We ran r²SCAN on Zr4Al5 (#139) and found that its net magnetic moment μ is 0.00 μB per atom.

When Fe2Pd5 (#139) is calculated with r²SCAN (remark: the magnetic order is undecided), the max. atomic moment is 3.35 μ_B, the net magnetization is 0.93 T, the magnitude of the spin polarisation P at the Fermi energy is 54 % and the energetic preference for ferromagnetism over the lowest-lying alternative ordering is 0.0 meV per magnetic atom.

We ran r2SCAN+rVV10 on BaZnSbF (#129) and found that its formation energy from the elements is -2.03 eV atom⁻¹.

We ran r2SCAN+U, with HSE06's ε∞ on MgCrP2O7 (C2) and found that its maximum electromechanical coupling coefficient k_t² is 2.8 %, its maximum longitudinal piezoelectric voltage coefficient is 47.5 mV m/N, its maximum piezoelectric energy-harvesting FOM (e31,f)²/(ε_0ε_r) is 12.3 GPa and its largest squared coupling factor of the thickness-shear mode is 9.4 %.

When LiCu2Se2 (#115) is calculated with r²SCAN, the ρ_calc is 5.05 g/cm³, the E_hull (compound itself excluded from the hull) is 34 meV atom⁻¹, the cohesive energy of the solid is 3.42 eV atom⁻¹ and the D(EF) is 0.43 per eV per atom.

We ran r²SCAN on a (110) slab of antifluorite Mg2Ge and found that its surface energy per unit area is 0.84 J m-2.

When Ca4Mg3H14 (#189) is calculated with r²SCAN, the net magnetic moment μ is 0.00 μB per atom.

We ran r2SCANh on chalcopyrite BeSnAs2 (remark: without LO-TO splitting) and found that its top zone-centre optical mode is 522 1/cm.

We ran Boltzmann equation in the hybrid HSE06 on La4Ge3 (#220) (remark: without scattering by electrons) and found that its κL,max/κL,min at 300 K (HSE06, BTE) is 1.00, its min. principal κL (300 K, BTE, HSE06) is 2.03 W m-1 K-1 and its orientationally averaged κph at T = 300 K from the BTE with HSE06 force constants is 2.03 W m-1 K-1.

We ran r2SCAN+rVV10 on Ca5(BO3)3F (#8) and found that its calculated electronic band gap is 4.88 eV.

When Hf2Co6B (Fm-3m) is calculated with r²SCAN, the ρ_calc is 11.43 g/cm³, the E_hull (compound itself excluded from the hull) is 54 meV atom⁻¹, the cohesive energy of the solid is 5.55 eV atom⁻¹ and the D(EF) is 0.31 per eV per atom.

When Ti2Mn3Ge (#194) is calculated with r²SCAN, the calculated electronic band gap is 0.00 eV.

We ran r2SCAN, with independent particles on cubic SrVO3 (Pm-3m) and found that its thin-film extinction coefficient (k) at λ = 365 nm is 0.97 and its optical constant n of the film at a wavelength of 365 nm is 2.44.

We ran r²SCAN on a (001) slab of Li4Ba3Bi4 (#71) and found that its surface energy per unit area is 0.54 J m-2.

We ran r2SCAN+rVV10 on ordered Hg0.8Cd0.2Se (#119) and found that its ρ_calc is 7.53 g/cm³, its E_hull (compound itself excluded from the hull) is 22 meV atom⁻¹ and its cohesive energy of the solid is 2.11 eV atom⁻¹.

We ran r2SCAN+rVV10 on a (33-1) slab of Mg2CdSe3 (#9) and found that its surface energy per unit area is 0.58 J m-2.